[HSE06 on r2SCAN geometries] indium zinc oxide (amorphous, 1 In per 5 Zn), O atom (bonded to 4 Zn; 3.16 Å from the defect) at an O vacancy holding one H (charge -1; as H on metal; the missing O was bonded to 1 In and 3 Zn; nearest metals Zn at 1.6 Å, Zn at 1.9 Å, In at 2.1 Å, Zn at 2.5 Å and Zn at 3.1 Å) (remark: such values missed their lab check; a learned potential made the glass; it may ionize in a larger cell; metals trap two of the electrons, and in HSE06 such forms are almost never as stable as charge +1): ¹⁷O C_Q = 3.26 MHz
[r2SCAN ΔSCF on r2SCAN+rVV10 geometries] clean monoclinic ZrO2(-111) slab, I atom (bonded to Hf, and to Zr of the surface; I-Hf 2.93 Å, I-surface Zr 3.20 Å) of intact adsorbed HfI4, coverage 0.75 per nm² (remark: its lab check passed, but had no case like this): E_B(I 3d5/2) (adsorbate-free surface E_vac = 0, calibrated to one experimental line) = 623.99 eV